First-principles data

Compound & Symmetry & System & Theory & Remark & Result \\
\hline
In$_4$N$_2$PAs & R3m, #160 & - & PBEsol & without LO-TO splitting & highest Γ-point phonon frequency 508 cm⁻¹ \\
VPd5Zn & P4/mmm & - & HSE06 & - & average volume per atom 15.1 Å^3/atom \\
TaNbN$_2$ & Cmc2$_1$, #36 & - & WC & doubtful: it includes the strain energy of another functional's geometry & formation enthalpy -1.56 eV atom⁻¹ \\
NaCd$_2$ScSe$_3$S & Cm, #8 & - & mTASK & - & effective mass of electrons 0.45 m_0 \\
Sc$_2$InAl$_2$N$_5$ & C2/m, #12 & under biaxial strain of -1% in the (001) plane & HSE06 & - & computed band gap 3.04 eV \\
CaMgZn$_2$Cd & I-4m2, #119 & - & HSE03 & - & average volume per atom 22.7 Å^3/atom \\
rock-salt MgSe & Fm-3m, #225 & uniaxial strain ε = -2.25% along [111] & SCAN+rVV10 & - & ΔE vs. the undeformed cell 3.910 meV per atom; uniaxial stress (tension positive) -2.684 GPa \\
ScPt5P & P4/mmm & - & HSE06 & - & formation enthalpy -1.04 eV atom⁻¹ \\
LiCuZnSnS$_2$Se$_2$ & P1, #1 & - & TASK & - & harmonic average of the effective mass of holes over crystal directions 0.699 m_0 \\
Ta$_2$W$_3$Ru$_2$ & R-3m, #166 & - & HISS & - & DOS within ~0.2 eV of E$_F$ 0.518 states/eV per atom \\
delafossite PdCoO$_2$ & R-3m, #166 & - & HISS & - & minimum optical phonon frequency ω$_{min}$ at the Γ point (imaginary modes negative) 176.9 cm⁻¹ \\
Y$_2$AgSi & Fm-3m, #225 & - & rSCAN & - & average volume per atom 22.5 Å^3/atom \\